- I-42d CuGaSe2(110) on F-43m ZnSe(110): HSE06 (remark: this method missed its lab check) conduction band discontinuity ΔEc (positive if higher in the film) -0.19 eV
- CuInSe2(110) with a ZnTe(110) overlayer: r2SCAN+rVV10 with HSE06 band edges (remark: this method missed its lab check) conduction band discontinuity ΔEc (positive if higher in the film) 1.36 eV